{"formula": "Ca2Li3Se6U", "sg": "C2/m", "xc": "r2SCAN", "field gradient Vzz (Ca) [×10²¹ V/m²]": 0.52, "field gradient's asymmetry (Ca)": 0.49, "quadrupole coupling size (Ca) [MHz]": 0.509, "highest NQR line (Ca) [MHz]": 0.106}
{"formula": "Al3Dy", "sg": "Pm-3m", "xc": "r2SCAN", "volume [Å³/atom]": 19}
{"formula": "Ca2PbZrO6", "sg": "R3", "xc": "r2SCAN", "electron mass (in the ab plane) [m_e]": 0.79, "electron mass (along c) [m_e]": 0.71}
{"formula": "YAg8Al4", "sg": "I4/mmm", "xc": "r2SCAN", "interband ε2 (3 eV)": 13, "interband ε2 (5 eV)": 5.1}
{"formula": "Pb4Zr3TiO12", "sg": "P1", "xc": "r2SCAN", "elastic constant (C24) [GPa]": -9.6, "elastic constant (C25) [GPa]": -0.6, "elastic constant (C26) [GPa]": -1.6, "elastic constant (C34) [GPa]": 24.0, "elastic constant (C35) [GPa]": 0.8, "elastic constant (C36) [GPa]": -0.9}
{"formula": "F6FrIr", "sg": "C2/m", "xc": "r2SCAN", "mean Bader charge (Fr) [e]": 0.98, "mean Bader charge (Ir) [e]": 2.50, "mean Bader charge (F) [e]": -0.58}
{"formula": "Mg4Pd5Sn", "sg": "P4/mmm", "xc": "r2SCAN", "width of hyperbolic range [eV]": 0.00, "mean interband ε2 from 800 to 2500 nm": 24}
{"formula": "Ag3FeO8Pd3", "sg": "C2/m", "xc": "r2SCAN+U", "volume [Å³/atom]": 14}
{"formula": "GaRhZr", "sg": "P-62m", "xc": "r2SCAN", "nearest neighbours (Rh–Ga) [Å]": 2.58, "nearest neighbours (Zr–Rh) [Å]": 2.78}
{"formula": "La2Ni3PtSi4", "sg": "P-4m2", "xc": "r2SCAN", "volume [Å³/atom]": 17}
{"formula": "AlLa6Se5", "sg": "C2/m", "xc": "r2SCAN+rVV10", "wavelength (dip in reflectance) [nm]": 420, "reflectance (dip in reflectance) [%]": 17}
{"formula": "Y12InGa6", "sg": "Im-3", "xc": "r2SCAN", "unscreened plasma energy of free electrons [eV]": 0.91, "lowest plasmon [eV]": 12.98, "plasmonic quality −ε1/ε2 at 633 nm": 0.04, "sunlight absorbed by an opaque piece [%]": 44, "daylight through a 10 nm film [%]": 25, "mean interband ε2 from 800 to 2500 nm": 34}
{"formula": "GeInNi2O6", "sg": "P1", "xc": "r2SCAN+U", "electrons per atom (filled shells, Ni 3d)": 8.1, "band centre from the valence band top (filled shells, Ni 3d) [eV]": -3.11, "electrons per atom (filled shells, In 5s)": 0.5, "band centre from the valence band top (filled shells, In 5s) [eV]": -5.64, "electrons per atom (filled shells, In 5p)": 0.7, "band centre from the valence band top (filled shells, In 5p) [eV]": -4.33}
{"formula": "CaGaGe", "sg": "P63/mmc", "xc": "r2SCAN", "mean Bader basin volume (Ca) [Å³]": 14.4, "mean Bader basin volume (Ga) [Å³]": 21.9, "mean Bader basin volume (Ge) [Å³]": 30.1}
{"formula": "SrSi6N8", "sg": "Imm2", "xc": "r2SCAN", "bulk modulus [GPa]": 162}
{"formula": "CaCl6TlU", "sg": "P-31c", "xc": "r2SCAN+U", "field gradient Vzz (Cl) [×10²¹ V/m²]": -3.47, "field gradient's asymmetry (Cl)": 0.31, "quadrupole coupling size (Cl) [MHz]": 6.85, "highest NQR line (Cl) [MHz]": 3.48}
{"formula": "HfOScZr2", "sg": "P4/mmm", "xc": "r2SCAN", "elastic constant (C11) [GPa]": 190, "elastic constant (C12) [GPa]": 89.9, "elastic constant (C13) [GPa]": 87.8, "elastic constant (C33) [GPa]": 184, "elastic constant (C44) [GPa]": 81.4, "elastic constant (C66) [GPa]": 90.9}
{"formula": "AgF11PdTi2", "sg": "C2/m", "xc": "r2SCAN", "distance to the next valence band of its spin [eV]": 0.03}
{"formula": "CoCrNiO4", "sg": "P4_122", "xc": "r2SCAN+U", "mean Bader basin volume (Ni) [Å³]": 8.2, "mean Bader basin volume (Co) [Å³]": 9.8, "mean Bader basin volume (Cr) [Å³]": 7.3, "mean Bader basin volume (O) [Å³]": 11.3}
{"formula": "AlMn6V5", "sg": "Immm", "xc": "r2SCAN", "electrons per atom (filled shells, V 3d)": 3.9, "band centre from the Fermi level (filled shells, V 3d) [eV]": -1.92, "electrons per atom (filled shells, Mn 3d)": 5.8, "band centre from the Fermi level (filled shells, Mn 3d) [eV]": -2.48, "electrons per atom (filled shells, Al 3p)": 2.8, "band centre from the Fermi level (filled shells, Al 3p) [eV]": -3.23}
{"formula": "P2Se6TbTl", "sg": "P2_1", "xc": "r2SCAN+rVV10", "band centre from the valence band top (filled shells, Se 4p) [eV]": -2.58}
{"formula": "CsHO4Se", "sg": "P2_1/c", "xc": "r2SCAN shifted to the HSE06 gap", "refractive index at long wavelengths": 1.60, "electronic permittivity": 2.57, "refractive index at 589 nm": 1.62, "birefringence at long wavelengths": 0.040, "birefringence at 589 nm": 0.041, "Abbe number": 58}
{"formula": "PbCo2(HPO4)(PO4)(OH)·H2O", "sg": "P2_1/m", "xc": "r2SCAN+U", "sizes of spin moments (with spin-orbit coupling, Co) [μB]": 2.61, "net spin moment (with spin-orbit coupling) [μB per formula unit]": 3.00}
{"formula": "CaSe2Sr", "sg": "P4/mmm", "xc": "r2SCAN+rVV10", "shear modulus [GPa]": 33.5, "Young's modulus [GPa]": 82.0, "Poisson ratio": 0.23, "density [g/cm³]": 4.20, "hydrostatic bulk modulus [GPa]": 49.8, "universal anisotropy index": 0.55}